{"formula": "decomposition of *CH3C to *CH3 and *C over PtSi(011) with Si termination (axis convention b < a < c)", "xc": "optB88-vdW//rev-vdW-DF2", "remark": "the same calculation in rev-vdW-DF2 missed its lab check; the surface itself rearranges", "activation barrier from the adsorbed reactant [eV]": 2.81}
{"formula": "additional silver atom in the amorphous W36Si14N50 matrix", "case": "largest-void insertion with ionic relaxation, mean of the per-site values", "xc": "r2SCAN meta-GGA", "remark": "a learned potential made the glass", "Bader charge of Ag (at the easiest hop's saddle) [e]": 0.36, "Bader volume of Ag (at the easiest hop's saddle) [Å³]": 17.2, "magnetic moment of Ag (at the easiest hop's saddle) [μB]": 0.0, "distance from Ag to its nearest atom (at the easiest hop's saddle) [Å]": 2.13}
{"formula": "pair of neutral Y and Te atoms in vacuum", "case": "head-on approach along the lowest potential curve found, at the stated c.m. energy", "xc": "scalar-relativistic ωB97M-V", "remark": "not checked against measurements", "distance of closest approach (at 1 eV) [Å]": 2.064, "distance of closest approach (at 3 eV) [Å]": 1.988, "distance of closest approach (at 10 eV) [Å]": 1.816, "distance of closest approach (at 30 eV) [Å]": 1.569, "distance of closest approach (at 100 eV) [Å]": 1.244, "distance of closest approach (at 300 eV) [Å]": 0.958}
{"formula": "Al(CH2CHCH2)* on Al/Co-terminated CoAl(110)", "xc": "rev-vdW-DF2", "shortest bond from adsorbate Al to surface Co [Å]": 2.21, "shortest bond from adsorbate Al to surface Al [Å]": 2.81, "shortest bond from adsorbate C to surface Co [Å]": 2.09, "shortest bond from adsorbate C to surface Al [Å]": 2.34, "shortest bond from adsorbate H to surface Co [Å]": 1.71, "longest C-H bond length within the adsorbate [Å]": 1.18}
{"formula": "Y substituting for Zr paired with an O vacancy at the 180° domain wall on (100) in polar orthorhombic (Pca2₁) ZrO2", "case": "with the tetragonal pattern reversed and the polar layers in register, charge +1, defect at (0, 0, 0) and (0.25, -0.25, -0.25) of the non-polar parent's cell, 3-fold O site, one defect per 51 Å² of wall", "xc": "r2SCAN+rVV10", "remark": "not checked against measurements; uncorrected for its images' field, which can attract the wall", "size of its energy difference between the two domains [eV]": 0.101}
{"formula": "gadolinium-doped Hf0.5Zr0.5O2 in the polar Pca2_1 phase, Gd on 6.25% of cation sites with compensating V_O on 1.56% of O sites", "case": "(111) film with εxx = εyy = +2% in the film plane, one quasirandom Hf15Zr15Gd2O63 supercell, monodomain, index 1 for the long axis, index 3 for the polarization direction relative to fluorite", "xc": "r2SCAN meta-GGA", "remark": "not checked against measurements", "piezoelectric constant d33,f of a clamped film (along its normal) [pm/V]": -0.38}
{"formula": "zincblende InAs", "sg": "#216", "case": "fluorine on the arsenic site (F_As), 1E20 defects/cm3 of charge +2, F relaxes away from the ideal site, phonon scattering by carriers not included", "xc": "HSE06 (partly with r2SCAN force constants) + T-matrix and Boltzmann transport", "remark": "the same calculation in r2SCAN missed its lab check on dopants that give free carriers; the defect's scattering is probably a little low", "lattice thermal conductivity at 300 K (free paths limited by boundaries to 20 nm) [W/(m K)]": 2.33, "lattice thermal conductivity at 300 K (free paths limited by boundaries to 100 nm) [W/(m K)]": 3.79, "lattice thermal conductivity at 300 K (free paths limited by boundaries to 1000 nm) [W/(m K)]": 5.77}
{"formula": "reaction SiH3(NCO)(g) + e⁻ → SiH3⁺(g) + NCO(g) + 2e⁻", "xc": "r2SCAN-D4//ωB97X-D3(BJ)", "remark": "not checked against measurements", "thermochemical threshold energy at 0 K [eV]": 13.08}
{"formula": "amorphous In-Ga-Zn-O (In:Ga:Zn = 1:2:1)", "case": "O vacancy (charge +1; the missing O was bonded to 1 In, 2 Ga and 1 Zn; nearest metals Ga at 1.8 Å, In at 1.9 Å, Ga at 2.1 Å, Zn at 2.5 Å and Zn at 3.5 Å)", "xc": "HSE06 hybrid DFT", "remark": "not checked against measurements; a learned potential made the glass", "energy relative to the mean of the two neighbouring charge states (positive if this form is never stable) [eV]": 1.34}
{"formula": "gaseous RuF2Cl", "case": "name: chlorodifluororuthenium", "xc": "ωB97M-V without VV10//ωB97X-D3(BJ)", "dipole moment [D]": 2.12}
{"formula": "A-La2O3", "case": "silicon–vacancy complex (Si_La–v_La), charge -2, atom: O with 1 Si at 1.64 Å and 3 La at 2.55 to 3.21 Å, 1.6 Å from the defect", "xc": "r2SCAN meta-GGA", "Bader charge of O (ground state) [e]": -1.56, "change in the Bader charge of O (from the perfect crystal) [e]": -0.20}
{"formula": "free-standing HfO2 slab (parent phase: polar orthorhombic Pca21, orientation: (110), cation layers: 4)", "case": "polar axis [001], no adsorbates", "xc": "r2SCAN+rVV10", "remark": "not checked against measurements", "mean cation Bader charge in cation layer 1 (counted from the surface, mean of both faces) [e]": 2.57, "mean cation Bader charge in cation layer 2 (counted from the surface, mean of both faces) [e]": 2.64}
{"formula": "gaseous CuH⁺", "case": "doublet, cation of: copper monohydride", "xc": "ωB97X-D3(BJ)", "Cu-H distance [Å]": 1.507}
{"formula": "H/Si0.5Ge0.5(100)-(2×1) with two H per dimer, one on each atom", "case": "N atom (in C6H18HfN3; bonded to 2 C and Hf; one of 3 alike) of the adsorbed product of the step Si-H* + Hf(NMe2)4 → Si-Hf(NMe2)3* + HNMe2, at a coverage of 0.82/nm²", "xc": "PBEsol ΔSCF on r2SCAN+rVV10 geometries", "remark": "its lab check passed, but had no case like this; one random arrangement of the alloy; the product may have lower forms", "core-level N 1s binding energy (from the vacuum level of the adsorbate-free surface, calibrated to one measured line) [eV]": 402.99}
{"formula": "NO adsorbed on bare β-Ga2O3(010)", "case": "coverage 0.73 per nm², intact", "xc": "RPBE-D3//r2SCAN+rVV10", "remark": "not checked against measurements; the surface is metastable, as it has a lower form; a bond of the surface opens", "adsorption energy (negative if bound) [eV]": -0.43}
{"formula": "clean (100) surface of TiN", "case": "reaction [C6H6N]* + Ru(EtCp)2 → EtCp* + [C6H6N]Ru(EtCp) (Ru(EtCp)2 = bis(ethylcyclopentadienyl)ruthenium) at a full inhibitor layer of aniline (bound by aniline → C6H6N* + ½ H2; 4.5 per nm²), surface cell area 1.78 nm², p = 10 Pa", "xc": "transition-state theory on rev-vdW-DF2//r2SCAN+rVV10", "remark": "not checked against measurements; from a constrained structure, not a true saddle; the final products' energy is unknown; with estimated vibrations", "log10 of the net rate per site in s⁻¹, ignoring competing reactions (150 °C)": -78.4, "log10 of the net rate per site in s⁻¹, ignoring competing reactions (250 °C)": -63.6, "log10 of the net rate per site in s⁻¹, ignoring competing reactions (350 °C)": -53.5}
{"formula": "Cl_O in amorphous Ga-Zn oxide (Ga:Zn = 5:1)", "case": "in place of an O atom that had three Ga neighbors at 1.83, 1.84 and 1.92 Å, Fermi level at the bottom of the conduction band, with 1/2 Cl2 and 1/2 O2 as references", "xc": "HSE06 hybrid DFT", "remark": "a learned potential made the glass; not checked against measurements; one site in one model", "formation energy (charge +1) [eV]": 3.85}
{"formula": "ZnO", "sg": "#186", "case": "manganese on a zinc site at an I1-type (0001) stacking fault, charge state 0", "xc": "PBEsol on r2SCAN geometries", "remark": "not checked against measurements", "segregation energy (on the site nearest the fault plane, negative if bound) [eV]": -0.017}
{"formula": "amorphous In-Ga-Zn oxide (In:Ga:Zn = 5:1:3)", "case": "O atom (bonded to 2 In and 1 Zn at 1.97 to 2.07 Å), defect-free, quenched sample 4", "xc": "LAK on r2SCAN geometries", "remark": "such values missed their lab check; a learned potential made the glass", "quadrupole coupling C_Q of ¹⁷O [MHz]": 4.64}
{"formula": "Mn5Si3-type Zr5Si3", "sg": "#193", "xc": "rev-vdW-DF2", "shortest Si-Si distance [Å]": 3.292, "shortest Si-Zr distance [Å]": 2.728, "shortest Zr-Zr distance [Å]": 2.777}
{"formula": "Ge-I", "case": "ruthenium substitutional (Ru_Ge), total magnetic moment 0 μB for q = 0 and 1 μB for q = -1", "xc": "DD-r2SCAN", "remark": "one charge would lose its carrier to a band; such values missed their lab check", "relaxation energy (charge 0, from the geometry of charge -1) [eV]": 0.09, "Huang Rhys factor (charge 0, from the geometry of charge -1)": 7.4, "effective phonon energy (charge 0, along the 0/-1 configuration coordinate) [meV]": 12, "relaxation energy (charge -1, from the geometry of charge 0) [eV]": 0.01, "Huang Rhys factor (charge -1, from the geometry of charge 0)": 1.3, "effective phonon energy (charge -1, along the 0/-1 configuration coordinate) [meV]": 11}
{"formula": "C", "sg": "Fd-3m", "case": "Nb on C's site", "xc": "HSE06 hybrid DFT", "remark": "not converged with the cell's size; less sure for a partly filled d or f shell; the host's gap may be too narrow", "transition level above valence band (0/-1) [eV]": 3.66, "transition level below conduction band (0/-1) [eV]": 1.63}
{"formula": "amorphous Al2O3 with 7.2 F/nm²", "case": "reaction Al(CH3)2* + F* + CH4(g) → Al(CH3)3* + HF(g) at a top Al atom (originally bonded to 2 O and 2 F), A = 1.11 nm² per surface cell", "xc": "HSE06-D3(BJ)//r2SCAN+rVV10", "remark": "not checked against measurements; a state may be metastable; one patch of a glass that a learned potential made; the surface is metastable, as it has a lower form", "reaction energy of the ligand's uptake [eV]": 3.23}
{"formula": "tetragonal Hf0.5Zr0.5O2 in P42/nmc with Y at 6.25% of the cation sites, compensating O vacancies at 1.56% and non-compensating O vacancies at 1.56% of the O sites", "case": "fully relaxed Hf15Zr15Y2O62 supercell, one special quasi-random structure", "xc": "HSE06 on r2SCAN+rVV10 geometries", "remark": "the same calculation in r2SCAN+rVV10 missed its lab check", "energy relative to the polar Pca21 phase [meV per formula unit]": 15.6}
{"formula": "H interstitial in low-density amorphous InGaZnO4 (5.53 g/cm³)", "case": "simulation cell of 168 atoms, sample ID 7", "xc": "DD-PBE0 + transition-state theory with r2SCAN prefactors", "remark": "a learned potential made the glass; the activation energy is too high, to judge by measurements", "log10 of the defect's diffusivity in cm²/s (charge +1, at 100 °C)": -17.4, "log10 of the defect's diffusivity in cm²/s (charge +1, at 200 °C)": -14.0, "log10 of the defect's diffusivity in cm²/s (charge +1, at 300 °C)": -11.8, "log10 of the defect's diffusivity in cm²/s (charge +1, at 400 °C)": -10.2}
{"formula": "N_O in amorphous Ga-Zn oxide (Ga:Zn = 1:1)", "case": "original O-site coordination: 1 Ga + 3 Zn at 1.89, 1.94, 1.97 and 2.05 Å, respectively", "xc": "HSE06 hybrid DFT", "remark": "a learned potential made the glass; not checked against measurements, and a related check on crystals missed; a single hole may be bound too weakly; one site in one model", "transition level below conduction band (+1/0) [eV]": 1.39, "transition level below conduction band (0/-1) [eV]": 1.66, "transition level above valence band (+1/0) [eV]": 1.53, "transition level above valence band (0/-1) [eV]": 1.26}
{"formula": "β-Si3N4(0001) surface with 6.0 NH2 and 6.0 NH groups per nm²", "case": "O atom (in C13H17HfO; bonded to C and Hf; accepting an H bond from N) of the adsorbed product of the step N-H* + Hf(MeCp)2Me(OMe) → N-Hf(MeCp)2(OMe)* + CH4, at a coverage of 0.67/nm²", "xc": "PBEsol ΔSCF on r2SCAN+rVV10 geometries", "remark": "not checked against measurements; the product may have lower forms", "core-level O 1s binding-energy shift (relative to O bonded to C and Hf in gaseous Hf(MeCp)2Me(OMe)) [eV]": -0.90}
{"formula": "Si(001)-(2×1) with SB steps having rebonded edges and H passivation away from the reaction site", "case": "reaction GeH3SiH3(g) → GeH3* + SiH3* (dissociative adsorption) at two neighbouring rebonded atoms at a step's foot (bare Si and bare Si), lateral cell area of 4.73 nm²", "xc": "r2SCAN+rVV10", "zero-point correction to the activation barrier (from the adsorbed state) [eV]": -0.03, "zero-point correction to the transition-state energy (relative to the separated reactants) [eV]": -0.03, "zero-point correction to the adsorption energy before reaction [eV]": 0.00}
{"formula": "amorphous In-Zn mixed oxide with a molar In-to-Zn ratio of 1:1", "case": "In atom (bonded to 5 O; 2.26 Å from the defect) at an O vacancy (charge +2; the missing O was bonded to 4 In; nearest metals In at 2.1 Å, In at 2.3 Å, In at 2.6 Å, In at 2.7 Å and Zn at 3.0 Å)", "xc": "LAK on r2SCAN geometries", "remark": "such values missed their lab check, which had only other elements; a learned potential made the glass; includes a lasting rearrangement of the glass", "quadrupole coupling C_Q of ¹¹⁵In [MHz]": 142}
{"formula": "F-atom loss on electron ionization of gaseous CF2BrCF2Br (products: CF2BrCFBr⁺ + F + 2 e⁻)", "case": "parent molecule: 1,2-dibromotetrafluoroethane", "xc": "PBE0-D3(BJ)//ωB97X-D3(BJ)", "thermochemical threshold energy at 0 K [eV]": 13.17}
{"formula": "amorphous In-Ga-Zn-O (In:Ga:Zn = 1:1:2)", "case": "Zn atom (bonded to 4 O; 3.62 Å from the defect) at interstitial H (charge -1; as H on metal; nearest metals Zn at 1.8 Å, In at 1.9 Å, Zn at 2.9 Å, Ga at 3.0 Å and Zn at 3.2 Å)", "xc": "r2SCAN meta-GGA", "remark": "such values missed their lab check; a learned potential made the glass; usually not the lowest form at this charge", "quadrupole coupling C_Q of ⁶⁷Zn [MHz]": 27.2, "field-gradient asymmetry η": 0.23}
{"formula": "gaseous RhCp", "case": "name: (cyclopentadienyl)rhodium", "xc": "r2SCAN-D4//ωB97X-D3(BJ)", "remark": "the singlet is spin-contaminated, so the true gap is probably about twice this", "electronic energy of the singlet relative to the triplet [eV]": 0.24}